Computed values

r²SCAN run on ErRhS3 [Pnma] (remark: 4f moments left out) finished: net magnetization = 0.00 Bohr magnetons per atom
r²SCAN run on Cs2Zr7Ta2C6Bi4 [R-3] (remark: the magnetic order is undecided) finished: net magnetization = 0.04 Bohr magnetons per atom
r²SCAN run on grandidierite MgAl3SiO6(BO3) finished: net magnetization = 0.00 Bohr magnetons per atom
r²SCAN run on ScGeO [P4/nmm] finished: net magnetization = 0.00 Bohr magnetons per atom
r2SCAN+rVV10 run on Na5Ir8B8 [I4/mmm] finished: net magnetization = 0.00 Bohr magnetons per atom
r²SCAN run on Ti6Al4Bi [P4/nmm] finished: net magnetization = 0.00 Bohr magnetons per atom
r²SCAN run on GeSi8 [I41/amd] finished: net magnetization = 0.00 Bohr magnetons per atom
r²SCAN run on YZrSiS2 [P4/nmm] finished: net magnetization = 0.00 Bohr magnetons per atom
r2SCAN+rVV10 run on Ag2MgGeS4 [I-4] finished: net magnetization = 0.00 Bohr magnetons per atom
r²SCAN run on NbGaSi [Fdd2] finished: net magnetization = 0.00 Bohr magnetons per atom
r2SCAN+U+rVV10 run on CuVMoO6 [P-1] finished: net magnetization = 0.00 Bohr magnetons per atom
r2SCAN+rVV10 run on GaAlS3 [P31c] finished: net magnetization = 0.00 Bohr magnetons per atom
r2SCAN+rVV10 run on Cu4Be3Sn [P4/nmm] finished: net magnetization = 0.00 Bohr magnetons per atom
r²SCAN run on BaZr2N3 [P-3m1] finished: net magnetization = 0.00 Bohr magnetons per atom
r2SCAN+rVV10 run on K2W4O13 [P-3] finished: net magnetization = 0.00 Bohr magnetons per atom
r²SCAN run on Pt8Zn [P-3m1] finished: net magnetization = 0.00 Bohr magnetons per atom
r²SCAN run on ferroelectric BaAl2O4 finished: net magnetization = 0.00 Bohr magnetons per atom
r²SCAN run on PtAg2 [Immm] finished: net magnetization = 0.00 Bohr magnetons per atom
r2SCANh run on MgNbO3 [P-1] finished: net magnetization = 0.00 Bohr magnetons per atom
r²SCAN run on Hf3TaTl2B6 [P3m1] finished: net magnetization = 0.00 Bohr magnetons per atom
r2SCAN+rVV10 run on In2V3Cl8 [C2/m] finished: net magnetization = 0.00 Bohr magnetons per atom
r2SCAN+U run on Bi24Cu7MnO48 [C2] (remark: the magnetic order is undecided) finished: net magnetization = 0.05 Bohr magnetons per atom
r2SCAN+rVV10 run on CsAgHfSe2S [P2_1/m] finished: net magnetization = 0.00 Bohr magnetons per atom
r2SCAN+rVV10 run on NaTeOF5 [P1] finished: net magnetization = 0.00 Bohr magnetons per atom